First-principles data

r²SCAN+U run on BiCoIrO6 in P42nm finished: first-neighbor distance r(Ir–O) = 1.93 Å, first-neighbor distance r(Co–O) = 2.03 Å, first-neighbor distance r(Bi–O) = 2.12 Å
r²SCAN + spin-orbit coupling run on AsTeSe3 in P21/m, holes (remark: The undoped crystal's own electrons and holes change the coefficient by 10 μV/K or more up to 10²¹ per cm³ at 300 K, up to 10²¹ at 600 K and up to 10²¹ at 900 K, and the second set's often at heavier doping and lower temperature too. Those values, of which some even have their sign reversed, hang on the overlap, and on giving electrons and holes the same relaxation time. r2SCAN can close a real gap. HSE06 gives these bands no gap) finished: Seebeck coefficient at 600 K and a carrier concentration of 1e+18 cm⁻³ = 1 μV/K, Seebeck coefficient at 600 K and a carrier concentration of 1e+19 cm⁻³ = 1 μV/K, Seebeck coefficient at 600 K and a carrier concentration of 1e+20 cm⁻³ = 1 μV/K, Seebeck coefficient at 600 K and a carrier concentration of 1e+21 cm⁻³ = -1 μV/K